Computed values

crystal & space group & system & functional & remark & result \\
\hline
SrNi$_{2}$Ge & P6$_{3}$/mmc & single-crystalline, (0001) top surface, I ∥ [11-20], specularity parameter p = 0 at all surfaces & r2SCAN + a Boltzmann size-effect model & not checked against measurements; its bulk resistivity comes from a calculation that missed its lab check & 295 K resistivity of a square nanowire, 5 nm × 5 nm cross-section 19.1 μΩ·cm; 295 K resistivity of a square nanowire, 10 nm × 10 nm cross-section 13.3 μΩ·cm; 295 K resistivity of a square nanowire, 20 nm × 20 nm cross-section 10.4 μΩ·cm \\
alpha-quartz SiO2 & P3221 & F on O's site next to F on O's site, charge -1, spin 1/2, about C1 symmetry, nucleus: O with 2 Si at 1.58 to 1.70 Å, 1.7 Å from the atom with the most spin & HSE06 hybrid DFT & this charge is never the stable one & ¹⁷O isotropic hyperfine coupling constant -96.1 MHz; anisotropic ¹⁷O hyperfine coupling constant b (A∥ = a + 2b) -6.76 MHz; ¹⁷O nuclear quadrupole coupling e²Qq/h -5.36 MHz; η 0.14; spin density integrated over the atom's Voronoi cell 0.059 electrons; integrated s spin density inside the atomic PAW sphere 0.010 electrons \\
adsorbed CO on the (321) surface of molybdenum & - & A = 1.11 nm² & rev-vdW-DF2 & - & work function at an adsorbate density of 0.9 nm⁻² 4.61 eV; average Bader charge per adsorbate at a coverage of 0.9 nm⁻² -1.12 e; work function at an adsorbate density of 5.4 nm⁻² 5.45 eV; average Bader charge per adsorbate at a coverage of 5.4 nm⁻² -1.11 e; work function at an adsorbate density of 7.2 nm⁻² 5.71 eV; average Bader charge per adsorbate at a coverage of 7.2 nm⁻² -0.92 e \\
substitutional Ge at the Ni site 4.3 Å below the Al-terminated NiAl(100) surface & - & - & r2SCAN+rVV10 on rescaled rev-vdW-DF2 geometries & the same calculation in rev-vdW-DF2 missed its lab check on pure metals; the clean slab may be magnetic; run without spin, though it may be magnetic & Ge-for-Ni substitutional energy E$_{subst}$ (reference states: pure solid Ge, pure ferromagnetic solid Ni) 2.71 eV \\
one Pb atom on a perfect, vacancy-free 1T-SnS$_{2}$ ML sheet (freestanding) & - & - & rev-vdW-DF2 on r2SCAN+rVV10 geometries & the same calculation in r2SCAN+rVV10 missed its lab check; may not be converged; the highest hop lies on one face, not in the crossing & saddle-point energy for permeation relative to the free atom -0.81 eV \\
non-crystalline In–Ga–Zn oxide with [In]:[Ga]:[Zn] = 1:3:6 & - & O atom (neighbours Ga at 1.84 Å (which has 4 O), Ga at 1.84 Å (4 O), Zn at 1.96 Å (3 O); 3.66 Å from the defect) at an O vacancy holding one H (charge 0; as H on metal; the missing O was bonded to 4 Zn; nearest metals Zn at 2.0 Å, Zn at 2.0 Å, Zn at 2.0 Å, Zn at 2.2 Å and Zn at 3.2 Å) & LAK on r2SCAN geometries & not checked against measurements; a learned potential made the glass; it may ionize in a larger cell; this form is never the stable one in HSE06 & A$_{iso}$(¹⁷O) -49.0 MHz; principal ¹⁷O hyperfine coupling constant of smallest magnitude -42.3 MHz; ¹⁷O hyperfine coupling A$_{yy}$ (intermediate-magnitude principal value) -42.3 MHz; ¹⁷O hyperfine principal value (largest in magnitude) -62.4 MHz \\
anatase TiO2 with 1 Be for Ti and 1 O vacancy in 8 formula units & - & lowest arrangement found, stress-free & DFT-LDA & the same calculation in r2SCAN+rVV10 missed its lab check; these methods wrongly put other TiO2 phases below rutile & energy relative to rutile -8.2 meV per formula unit \\
surface-hydroxylated α-Al$_{2}$O$_{3}$(0001) with bridge-bonded OH at an areal density of 15.3 nm⁻² & - & band of the bend of OH bonded to two Al (the 3rd highest in wavenumber of 3 such; one mode per cell) at the reacting site before the step O-H* + HfI4 → O-HfI3* + HI, simulation cell of 1.4 nm² & rev-vdW-DF2 & such values missed their lab check in r2SCAN+rVV10; less sure, as it couples to atoms that were held & harm. freq. 741 1/cm \\
lutetium–gold neutral-atom pair in isolation & - & lowest unrestricted SCF solution located & scalar-relativistic r2SCAN & - & 2M_S at R = 1.8 Å 0.00; 2M_S at R = 2 Å 0.00; 2M_S at R = 2.2 Å 0.00 \\
the reaction CH2C(CH)O* + O* → CH2C(C)O* + OH* on Ru(10-11) & - & - & harmonic transition-state theory on r2SCAN+rVV10//rev-vdW-DF2 & the same calculation in rev-vdW-DF2 missed its lab check on barriers & log10 of the forward rate constant in site⁻¹ s⁻¹ at 200 °C and unit coverages -1.2; log10 of the forward rate constant in site⁻¹ s⁻¹ at 300 °C and unit coverages 1.3; log10 of the forward rate constant in site⁻¹ s⁻¹ at 400 °C and unit coverages 3.1; log10 of the reverse rate constant in s⁻¹ at 300 °C, per site at unit coverages 0.6 \\
H-covered Si(001)-2×1, with its top three layers of Ge & - & reaction H* + H* → H2(g) (recombinative desorption) at the two atoms of one dimer (Ge-H and Ge-H), surface supercell of 2.36 nm² & HSE06-D3(BJ)//r2SCAN+rVV10 & r2SCAN+rVV10 missed its lab check on barriers; a higher saddle may lie on the way; other bonds change too; the surface rearranged as it relaxed & ΔE‡ 2.27 eV; activation energy of the reverse reaction starting from the adsorbed products 0.96 eV \\
In–As oxidation by Cl$_{2}$(aq) in InAs modeled as the In(OH)$_{2}$(H$_{2}$O)-AsH$_{2}$ cluster & - & with 3 extra water molecules treated explicitly, 1 mol L⁻¹ etchant, oxidation via a multistep mechanism & ωB97M-V/C-PCM//B3LYP-D4 & this method missed its lab check; the metal has fewer neighbors than in many solids, so may react far more easily than its film; the metal may hold too few waters; ωB97M-V's barriers on metals are below measured ones & largest free energy barrier at 25 °C measured from the reactants or any preceding minimum 34.8 kJ/mol; log₁₀(k$_{TST}$/s⁻¹) per bond (25 °C, [etchant] = 1 M) 6.7 \\